r2SCAN+rVV10 predicts that monoclinic (P21/c) ZrO2 with Ge on 12.5% of the cation sites, with the dopants filling adjacent cation planes in turn, normal to the polar phase's b axis (stress-free, Zr28Ge4O64 cell) (remark: not checked against measurements; the monoclinic phase is strongly distorted) has a polycrystalline bulk modulus in the Hill approximation of 200 GPa and a VRH shear modulus of 88 GPa.
HSE06 ΔSCF on r2SCAN+rVV10 geometries predicts that a Ta atom (bonded to 5 F) of gaseous tantalum pentafluoride (TaF5) (in the isolated-molecule limit) (remark: its lab check passed, but lacked some of these elements; less sure for a transition metal in a compound) has a tantalum 4f7/2 core-electron binding energy shift (ΔCEBE) from Ta bonded to 5 Cl in gaseous TaCl5 of 2.29 eV.
rev-vdW-DF2 predicts that an ordered monolayer of the alkyne C6H10 (R-C≡CH → RCC* + ½ H2, R = butyl) on unmodified copper (111) (coverage 3.64 molecules nm⁻², 1 per surface cell) (remark: this kind of calculation missed its lab check; such changes were mostly too negative) has a ΔΦ of -1.77 eV.
rev-vdW-DF2//r2SCAN+rVV10 gives the reaction [C4H9O3P]H* + Hf(NMe2)4 → [C4H9O3P]Hf(NMe2)3* + HNMe2 (Hf(NMe2)4 = tetrakis(dimethylamido)hafnium) at a full inhibitor layer of butylphosphonic acid (bound by BuPO3H2 + OH* → PC4H10O3* + H2O; 0.7 per nm²) on methylated amorphous SiO2 (a model of SiOCH), with 2.8 Si-CH3 and 1.4 OH per nm² (1.45 nm² cell) (remark: not checked against measurements; from a constrained structure, not a true saddle; one patch of a glass that a learned potential made; the slab may have a lower form) a transition-state level, with the zero of energy at the separated reactants of -0.91 eV.
r2SCAN + T-matrix and Boltzmann transport gives a substitutional Ag impurity in elemental silicon (charge state +1, free-carrier scattering neglected) (remark: this method missed its lab check on dopants that give free carriers; may not be converged in the phonon mesh; rough, as it's largely extrapolated to long waves; rough, as its electronic state depends on the k-points; sensitive to a small gap between the defect's levels) a lattice thermal conductivity κL (300 K, 1e21 defects/cm³) of 11.0 W m-1 K-1.
transition-state theory on r2SCAN+rVV10 gives the reaction O-[C4H12NSi]* + HfCl4 → O-HfCl3* + [C4H12NSi]Cl at a full inhibitor layer of bis(dimethylamino)dimethylsilane (bound by SiMe2(NMe2)2 + H* → SiC4H12N* + C2H7N; 1.8 per nm²), less one molecule per cell, on a-Al2O3 with an OH site density of 7.2 sites/nm² (1.11 nm² slab cell, gas phase at 10 Pa) (remark: not checked against measurements; an unconfirmed saddle; one patch of a glass that a learned potential made; the slab has a lower form; with estimated vibrations) a base-10 logarithm of the Arrhenius A factor for reaction from the adsorbed precursor state in s⁻¹ at 250 °C of 13.1 and a base-10 logarithm of the unimolecular rate constant from the adsorbed state in s⁻¹ at 250 °C of -13.1.
ωB97X-D3(BJ) gives gaseous InF(OH) (name: fluoro(hydroxo)indium) a harmonic wavenumber of normal mode 1 of 6 in order of increasing frequency of 130 cm⁻¹, a harmonic wavenumber of normal mode 2 of 6 in order of increasing frequency of 277 cm⁻¹, a harmonic wavenumber of normal mode 3 of 6 in order of increasing frequency of 556 cm⁻¹, a harmonic wavenumber of normal mode 4 of 6 in order of increasing frequency of 575 cm⁻¹, a harmonic wavenumber of normal mode 5 of 6 in order of increasing frequency of 772 cm⁻¹ and a harmonic wavenumber of normal mode 6 of 6 in order of increasing frequency of 3879 cm⁻¹.
PBEsol + defect scattering theory gives an Al-on-Lu antisite in intermetallic Al3Lu in Pm-3m (remark: not checked against measurements) a Δρ0/c in the dilute limit of 10.7 μΩ cm per at.%.
r2SCAN+rVV10 with PBEsol's Born charges and ε∞ gives TiO2:Ca,F (rutile, 1 Ca_Ti + 2 F_O in 16 f.u.) (energetically most favorable arrangement found, no external stress, P1 space group, axes of the rutile parent cell with a ≤ b, single-domain fixed-cell response at 0 K) (remark: this method missed its lab check; the rutile cell can't hold a distortion that may lower it; the cell is polar, so this may be a frozen ferroelectric's response; undoped rutile TiO2 comes out much too soft) a smallest principal component of the static permittivity tensor of 75.0, an intermediate principal component of the diagonalized static dielectric tensor of 270 and a largest principal static dielectric constant of 342.
transition-state theory on HSE06-D3(BJ)//r2SCAN+rVV10 predicts that the reaction Mg(C5H5)2(g) → MgC5H5* + C5H5* (dissociative adsorption; MgC5H5 goes to the N atom and C5H5 to the In atom) at two bonded surface atoms (bare In and bare N) on InN(10-10) surface without adsorbates (A = 1.61 nm² per surface cell) (remark: r2SCAN+rVV10 missed its lab check on barriers; a higher saddle may lie on the way; the saddle covers only a later part of the step; the saddle may be that of another motion) has a common logarithm of the rate constant in s⁻¹ for going from an intermediate over the barrier at 400 °C of 6.3, a common logarithm of the rate constant in s⁻¹ for going from an intermediate over the barrier at 550 °C of 7.5 and a common logarithm of the rate constant in s⁻¹ for going from an intermediate over the barrier at 700 °C of 8.4.
ωB97M-V//ωB97X-D3(BJ) gives the gas-phase dissociative electron attachment e⁻ + InBr3(NHMe2) → InBr3⁻ + HNMe2 (remark: not checked against measurements) a minimum energy thermochemically required for the reaction at 0 K of -0.99 eV.
transition-state theory on rev-vdW-DF2//r2SCAN+rVV10 gives bis(ethylbenzene)molybdenum adsorbed on AlN(0001) with 0.75 ML NH2 + 0.25 ML NH3 on the surface Al atoms (1.00 nm² slab cell, gas phase at 10 Pa) (remark: not checked against measurements; a structure isn't fully relaxed; the polar slab has an unscreened field) a common logarithm of the fraction of sites occupied by the intact molecule at equilibrium at 250 °C, disregarding reactions of -7.1.
transition-state theory on r2SCAN+rVV10 gives the reaction [C4H7O]* + Ru(EtCp)2 → EtCp* + [C4H7O]Ru(EtCp)* (Ru(EtCp)2 = bis(ethylcyclopentadienyl)ruthenium) at a full inhibitor layer of butanal (bound by butanal → C4H7O* + ½ H2; 5.9 per nm²), less one molecule per cell, on bare Mo(110) (1.54 nm² cell, gas at 10 Pa) (remark: not checked against measurements; from a constrained structure, not a true saddle; the final products' energy is unknown; with estimated vibrations) a log10 of the net rate per site in s⁻¹ at 150 °C, ignoring competing reactions of -65.2, a log10 of the net rate per site in s⁻¹ at 250 °C, ignoring competing reactions of -53.0 and a log10 of the net rate per site in s⁻¹ at 350 °C, ignoring competing reactions of -44.7.
CCSD(T) with measured sublimation enthalpies predicts that the reaction Ir(CH2CHCHCH2)Cp(g) + 25/2 H2(g) → Ir(s) + 9 CH4(g) has a 298 K reaction enthalpy of -9.68 eV.
transition-state theory on optB88-vdW//r2SCAN+rVV10 predicts that the reaction O-H* + SiMe3(NMe2) → O-SiMe3* + HNMe2 (SiMe3(NMe2) = (dimethylamino)trimethylsilane) on a-HfO2 with an OH site density of 6.7 sites/nm² (1.19 nm² slab cell, gas phase at 10 Pa) (remark: r2SCAN+rVV10 missed its lab check on sticking probabilities; one patch of a glass that a learned potential made; other bonds change too) has a log10 of the net rate per site in s⁻¹ at 150 °C, ignoring competing reactions of 0.5, a log10 of the net rate per site in s⁻¹ at 250 °C, ignoring competing reactions of -0.3, a log10 of the net rate per site in s⁻¹ at 350 °C, ignoring competing reactions of -0.8 and a log10 of the net rate per site in s⁻¹ at 450 °C, ignoring competing reactions of -1.1.
ωB97M-V/SMD//B3LYP-D4 predicts that the fourth intermediate in the aqueous oxidation of the Si-Sn bond of SiF3-SnH3 (a cluster model of SiGeSn) by HO2⁻ (3 further explicit waters, etchant at 1 mol/L, multistep oxidation; at this point: with the bond broken and a new group on the center) has an IAO charge on the central Si atom of 2.01 e and an IAO charge on the leaving Sn of -0.15 e.
LAK on r2SCAN geometries gives an O atom (bonded to 2 Ga and 1 Zn; 2.58 Å from the defect) at an O vacancy (charge 0; the missing O was bonded to 1 In, 1 Ga and 2 Zn; nearest metals Ga at 1.5 Å, In at 1.9 Å, Zn at 2.2 Å, Zn at 2.5 Å and In at 3.5 Å) in amorphous InGaZnO4 (cooled at 270 K/ps) (remark: such values missed their lab check; a learned potential made the glass) a ¹⁷O quadrupolar coupling constant C_Q of 5.63 MHz.
r2SCAN meta-GGA predicts that interstitial molecular O2 in amorphous indium zinc oxide (In:Zn = 1:2) (charge 0, as a triplet O2 molecule, with O bonded to In at 2.62 Å, and O bonded to no metal) (remark: a learned potential made the glass) has an O–O bond length of 1.217 Å, a highest harmonic LVM wavenumber of the defect in a rigid host of 1486 cm⁻¹ and an average Bader effective charge of the O in question of -0.08 e.
HSE06 hybrid DFT gives O vacancy near the amorphous Al2O3/amorphous In3GaZn2O8 interface (layer: amorphous Al2O3, distance from interface 1: 3.2 Å, bonded atoms: 3 Al) (remark: one site in one model; one charge is only metastable; not converged with the cell's size; a lower structure may be missing; this method missed its lab check) a defect level (+2/0) above EV of a-Al2O3 of 3.54 eV and a trap level (+2/0) below EC of a-Al2O3 of 1.89 eV.
B2GP-PLYP-D3(BJ)//ωB97X-D3(BJ) gives the gas-phase dissociative ionization e⁻ + SiCpCl3 → SiCl3 + Cp⁺ + 2 e⁻ (remark: not checked against measurements) a minimum energy thermochemically required for the reaction at 0 K of 11.42 eV.
r2SCAN-D4//ωB97X-D3(BJ) gives the gas-phase dissociative electron attachment e⁻ + Hguan → guan + H⁻ (parent molecule: N,N'-diisopropyl-N'',N''-dimethylguanidine, guan: the neutral radical of the N,N'-diisopropyl-2-dimethylamidoguanidinato ligand) (remark: not checked against measurements) a minimum energy thermochemically required for the reaction at 0 K of 3.21 eV.
r2SCAN with semicore states gives an O atom (bonded to 3 In and 1 Zn at 1.96 to 2.52 Å) in amorphous 1:1:2 indium-gallium-zinc oxide (undefected host, quenched structure no. 5) (remark: such values missed their lab check; a learned potential made the glass) a ¹⁷O quadrupolar coupling constant C_Q of -1.95 MHz.
r2SCAN with semicore states predicts that an In atom (bonded to 5 O at 2.05 to 2.21 Å) in amorphous 2:1:1 indium-gallium-zinc oxide (undefected host, quenched structure no. 3) (remark: such values missed their lab check, which had only other elements; a learned potential made the glass) has a ¹¹⁵In quadrupolar coupling constant C_Q of 321 MHz.
GGA-PBEsol gives a substitutional Ge impurity in niobium metal (remark: this method makes the host too soft in shear; this method missed its lab check) a ΔEf at a hydrostatic volume change ΔV/V0 = -1.5% of -63 meV, a ΔEf at a hydrostatic volume change ΔV/V0 = +1.5% of 59 meV, a ΔEf at -2% biaxial strain in the (110) plane of -49 meV, a ΔEf at +2% biaxial strain in the (110) plane of 46 meV, a ΔEf at -1% strain under uniaxial stress along [100] of -17 meV and a ΔEf at +1% strain under uniaxial stress along [100] of 8 meV.
transition-state theory on rev-vdW-DF2//r2SCAN+rVV10 gives the reaction GeH4(g) + Cl* → H* + GeH3Cl(g) (exchange with a surface group; the two bonds swap partners) at a surface Ge atom on chlorine-covered germanium (111) surface (A = 1.25 nm² per surface cell) (remark: not checked against measurements) a log10 of the gas-surface reaction rate in s⁻¹ per free site at a reactant gas pressure of 1 Torr and 300 °C of -11.3, a log10 of the gas-surface reaction rate in s⁻¹ per free site at a reactant gas pressure of 1 Torr and 400 °C of -9.2 and a log10 of the gas-surface reaction rate in s⁻¹ per free site at a reactant gas pressure of 1 Torr and 500 °C of -7.6.
PBEsol on rescaled r2SCAN geometries predicts that a freestanding 0.66 nm (111) film of metallic rhodium in Fm-3m (thickness: 3 atomic layers, top-side adsorbate: ordered N at 8 atoms/nm², temperature: 300 K, transport direction: [10-1]) (remark: not checked against measurements; functionals differ widely on its moments) has a ballistic conductance per unit width for a Fermi level shift of -0.2 eV of 12.4 G₀/nm, a ballistic conductance per unit width for a Fermi level shift of -0.1 eV of 12.1 G₀/nm, a ballistic conductance per unit width for a Fermi level shift of +0.1 eV of 10.8 G₀/nm and a ballistic conductance per unit width for a Fermi level shift of +0.2 eV of 11.0 G₀/nm.
B3LYP-D4/C-PCM predicts that Ge(GeH3)(OH)2-H dissolved in H2O (reactant, before attack at the bond written as a dash) has a distance between the central Ge and the leaving H of 1.534 Å.
transition-state theory on optB88-vdW//r2SCAN+rVV10 gives the reaction Ru(EtCp)2 → Ru(EtCp)* + EtCp* (Ru(EtCp)2 = bis(ethylcyclopentadienyl)ruthenium) on H/Ru(0001) (θ = 1 ML, fcc hollows) (1.01 nm² slab cell, gas phase at 10 Pa) (remark: r2SCAN+rVV10 missed its lab check on sticking probabilities; another reaction may be faster; crowded by its periodic images; the saddle may be that of another motion; with estimated vibrations) a base-10 logarithm of the unimolecular rate constant from the adsorbed state in s⁻¹ at 250 °C of -6.3.
DD-PBE0 on HSE06 geometries predicts that the N–H complex (N(O)–H(i)) in rutile stannic oxide (charge +1, spin 1/2, about Cs symmetry, nucleus: Sn with 5 O at 2.02 to 2.24 Å and 1 N at 2.10 Å, 2.1 Å from the atom with the most spin, mean of 2 alike) (remark: a lower, rearranged state exists) has a spin density integrated over the atom's Voronoi cell of -0.006 electrons.
rev-vdW-DF2 gives HCOO* → CO2* + H* on W(110) (remark: this method missed its lab check) a forward barrier Ea,fwd, referenced to the adsorbed reactant of 0.64 eV.
RPBE//rev-vdW-DF2 gives CH2OH adsorbed on Mo/N-terminated β-Mo2N(001) (remark: the same calculation in rev-vdW-DF2 missed its lab check; the program warned about an electronic state) an energy of formation from CH4(g), H2O(g) and H2(g) of 1.34 eV.
HSE06 hybrid DFT predicts that Se on Te's site in alpha-GeTe in R3m (remark: this method missed its lab check) has an only stable charge state of 0.00 e.